We ran r²SCAN on BaRh3Cu2 in P6/mmm and found that its minimum Rh–Cu interatomic distance is 2.57 angstrom and its minimum Ba–Cu interatomic distance is 3.13 angstrom.

We ran r²SCAN+U on orthorhombic neodymium ferrite and found that its spacing between the uppermost valence band and the next one of like spin is 0.00 eV.

We ran r²SCAN on La5Pb3 in P63/mcm, hexagonal and found that its ⟨q_Bader⟩(La) is 1.17 e and its ⟨q_Bader⟩(Pb) is -1.95 e.

When NaGd2RuO6 in P21/c, monoclinic is calculated with r²SCAN, the spacing between the uppermost valence band and the next one of like spin is 0.00 eV.

We ran r²SCAN on FeCo2AuN in P4/mmm and found that its calculated SOC-corrected band gap is 0.00 eV.

When YGeSb in Cmcm, orthorhombic is calculated with r²SCAN, the Re εr at 633 nm wavelength is 0.73 and the Im(ε) at 633 nm is 15.

When Li2Cr(CO3)(PO4) in P21 is calculated with r²SCAN+U shifted to the HSE06 gap, the direct absorption edge (α = 1 μm⁻¹) is 5.24 eV, the calculated absorption onset relative to the band gap is 0.05 eV, the direct absorption edge (α = 10 μm⁻¹) is 6.30 eV, the direct-transition absorption coefficient α(589 nm) is 0.00 per μm and the ideal solar cell efficiency for a 0.5 μm thick absorber with direct absorption only is 0.0 %.

When the 119Sn Mössbauer spectrum of ScSnF5 in C2/c is calculated with r²SCAN, the Sn isomer shift δ (vs. CaSnO3 or SnO2) is 3.72 mm/s, the ΔEQ(Sn) is 1.43 mm/s, the Vzz at the Sn nucleus is -16.4 ×10²¹ V/m² and the (Vxx − Vyy)/Vzz at the Sn site is 0.57.

When MnPd6As in P4/mmm, tetragonal is calculated with r²SCAN, the electron occupation of the 3d subshell per manganese atom is 5.4, the centre of gravity of the occupied Mn 3d states with respect to the Fermi energy is -2.94 eV, the electron occupation of the 4d subshell per palladium atom is 9.3, the centre of gravity of the occupied Pd 4d states with respect to the Fermi energy is -2.75 eV, the electron occupation of the 4s subshell per arsenic atom is 1.8 and the centre of gravity of the occupied As 4s states with respect to the Fermi energy is -11.20 eV.

We ran r²SCAN on AgGeF5 in C2/c, monoclinic and found that its hole eff. mass (8° from ab-plane normal) is 20 m0, its hole eff. mass (b direction) is 25 m0 and its hole mass 8° off the a-axis is 48 m0.

When Cs4SrU3O12 in Im-3m, cubic is calculated with r²SCAN, the splitting of the top two valence bands is 0.00 eV.

When Sn-119 Mossbauer data on SnTe3 in Cmcm, orthorhombic is calculated with r²SCAN+rVV10, the Sn isomer shift δ (vs. CaSnO3 or SnO2) is 3.12 mm/s, the ΔEQ(Sn) is 0.21 mm/s, the Vzz at the Sn nucleus is -2.57 ×10²¹ V/m² and the (Vxx − Vyy)/Vzz at the Sn site is 0.01.

We ran r²SCAN on Zr4CoGe in P4/mcc, tetragonal and found that its N_4d(EF) of Zr in states/(eV·Zr atom) is 0.99, its N_3d(EF) of Co in states/(eV·Co atom) is 0.72, its N_4s(EF) of Ge in states/(eV·Ge atom) is 0.028 and its N_4p(EF) of Ge in states/(eV·Ge atom) is 0.20.

We ran r²SCAN+U on SrMnSeO6 in P312 and found that its maximum local spin magnetic moment μ_spin within a sphere is 2.58 μ_B.

We ran r²SCAN on MnInTiTe3 in P21/m (remark: With all its spins parallel, the crystal lies 31 meV per spin above this order in r2SCAN+rVV10, which is far less than in the model. So its spins don't follow the model, and none of these values can be relied on) and found that its antiferromagnetic ordering temperature is 170 K, its mean-field transition temperature TMF is 528 K and its Weiss temperature θW is -305 K.

When GeB3 in Imma, orthorhombic is calculated with r²SCAN, the heat of formation is -0.01 eV/atom.

We ran r²SCAN on nickel thiogallate in C2, monoclinic and found that its atomic volume is 20.6 Å³/atom.

We ran r²SCAN on AgCu2IrCl8 in P-1, triclinic and found that its atomic volume is 22.8 Å³/atom.

We ran r²SCAN on V6RhAu in Pm-3, cubic and found that its magnetic moment per atom is 0.00 Bohr magnetons per atom.

We ran r²SCAN+rVV10 on C19H11Br2NO in P-1, triclinic and found that its Vzz at the O nucleus is -16.6 ×10²¹ V/m², its (Vxx − Vyy)/Vzz at the O site is 0.12, its O quadrupolar coupling constant CQ (absolute value) is 10.3 MHz, its highest ν_NQR(O) is 3.08 MHz, its Vzz at the N nucleus is -7.51 ×10²¹ V/m² and its (Vxx − Vyy)/Vzz at the N site is 0.08.

We ran r²SCAN on Hf6PdAs2 in P-62m, hexagonal and found that its stiffness coefficient c11 is 244 GPa, its stiffness coefficient c12 is 98.5 GPa, its stiffness coefficient c13 is 99.0 GPa, its stiffness coefficient c33 is 215 GPa and its stiffness coefficient c44 is 95.5 GPa.

When PdTiTeO6 in P-31c, trigonal is calculated with r²SCAN shifted to the HSE06 gap, the direct absorption edge (α = 1 μm⁻¹) is 3.15 eV, the calculated absorption onset relative to the band gap is 0.05 eV, the direct absorption edge (α = 10 μm⁻¹) is 3.17 eV, the direct-transition absorption coefficient α(589 nm) is 0.00 per μm and the ideal solar cell efficiency for a 0.5 μm thick absorber with direct absorption only is 3.1 %.

We ran r²SCAN on monostrontium ruthenate in P21/m, monoclinic and found that its antiferromagnetic ordering temperature is 85 K, its mean-field transition temperature TMF is 130 K, its Weiss temperature θW is 11 K, its spin wave (SW) bandwidth WSW is 52 meV, its highest magnon speed is 13 km s⁻¹ and its slowest spin-wave velocity vsw is 5.3 km s⁻¹. Experiment gives SrRuO3 (perovskite, Pnma) a Curie-Weiss temperature of 161 K (magnetic susceptibility).

When Zr5Si2Te2 in Cmce is calculated with r²SCAN, the Re εr at 633 nm wavelength is -0.16 and the Im(ε) at 633 nm is 17.